Q: What does r²SCAN give for Y$_{7}$CoSe$_{5}$ (No. 36)?
A: The EFG V$_{zz}$ (Co) is -4.70 ×10²¹ V/m², the asymmetry parameter of the electric field gradient at Co is 0.89, the Co quadrupolar coupling magnitude is 47.7 MHz and the highest nuclear quadrupole resonance frequency of cobalt is 9.36 MHz.

Q: What does r2SCAN+rVV10 give for RbNa$_{2}$VS$_{4}$ (No. 121)?
A: The n(Rb 4p) per atom summed over filled states is 6.0, the occupied Rb 4p band center relative to the valence band maximum is -9.79 eV, the n(V 3d) per atom summed over filled states is 3.7, the occupied V 3d band center relative to the valence band maximum is -2.15 eV, the n(S 3p) per atom summed over filled states is 4.9 and the occupied S 3p band center relative to the valence band maximum is -1.54 eV.

Q: What does r²SCAN give for Ca$_{3}$In$_{4}$Ge$_{2}$ (No. 189) (remark: metallic, and in good metals electrons carry most of the heat)?
A: The ratio of bulk modulus to shear modulus is 2.17, the longitudinal sound velocity is 3.82 km s⁻¹, the transverse speed of sound is 2.04 km s⁻¹, the Debye-averaged speed of sound is 2.28 km s⁻¹, the Debye characteristic temperature is 231 K and the κ$_{min}$ is 0.51 W/m-K.

Q: What does r²SCAN give for Ta$_{2}$Nb$_{6}$Mo (No. 2)?
A: The Mo quadrupolar coupling magnitude is 1.26 MHz and the highest nuclear quadrupole resonance frequency of molybdenum is 0.347 MHz.

Task: estimate the r2SCAN+U result for TlUF$_{6}$ (No. 225).
Answer: closest U–F contact distance 2.08 angstrom and closest Tl–F contact distance 2.78 angstrom

Task: estimate the r²SCAN result for NdMnSbO (P4/nmm).
Answer: m$_{n}$* parallel to the (001) plane 2.3 m_0 and electron effective mass along c 2.7 m_0

Task: estimate the r²SCAN result for Sc$_{4}$MgRh$_{2}$Pd (No. 166).
Answer: ΔH$_{f}$ -0.74 eV/atom

Q: What does r2SCAN+U give for KFeTeO$_{6}$ (No. 149)?
A: The abs(m$_{spin}$) on Fe (SOC) is 2.76 μB and the total spin magnetic moment with spin-orbit coupling is 3.00 μB per formula unit.

Q: What does r2SCAN+rVV10 give for Ag2Te3S (Cc)?
A: The bulk modulus is 22 GPa.

Task: estimate the r2SCAN shifted to the HSE06 gap result for Ba5V2O4S8 (Cmce).
Answer: calculated energy difference ΔE (absorption onset minus band gap) 0.16 eV, photon energy at which the direct absorption coefficient reaches 10 μm⁻¹ 2.87 eV, 589 nm absorption coefficient due to k-conserving transitions 0.00 per μm and η$_{max}$ of an ideal 0.5 μm thick solar cell (direct transitions only) 15.5 %

Q: What does r²SCAN give for Zn$_{2}$MnPN$_{4}$ (No. 121)?
A: The electron effective mass m* is 0.45 m_0.

Task: estimate the r2SCAN shifted to the HSE06 gap result for half-Heusler TmNiSb.
Answer: 589 nm absorption coefficient due to k-conserving transitions 43 per μm and η$_{max}$ of an ideal 0.5 μm thick solar cell (direct transitions only) 3.6 %

Q: What does r²SCAN give for Cu$_{2}$GeSe$_{3}$ (No. 9)?
A: The elastic constant C$_{46}$ is -9.5 GPa.

Task: estimate the r²SCAN result for Fe3Ta2Se8 (Pbam).
Answer: magnetic moment at the Ta site -0.20 μB

Q: What does r2SCAN shifted to the HSE06 gap with spin–orbit coupling give for Cs$_{2}$YbBr$_{4}$ (No. 139)?
A: The calculated energy difference ΔE (absorption onset minus band gap) is 0.26 eV, the photon energy at which the direct absorption coefficient reaches 10 μm⁻¹ is 3.58 eV, the 589 nm absorption coefficient due to k-conserving transitions is 0.00 per μm and the η$_{max}$ of an ideal 0.5 μm thick solar cell (direct transitions only) is 11.0 %.

Q: What does r²SCAN give for MnPd$_{6}$Pt (No. 225)?
A: The normalized volume derivative of the magnetic moment, (V/M)(dM/dV) is 0.52 and the K is 186 GPa.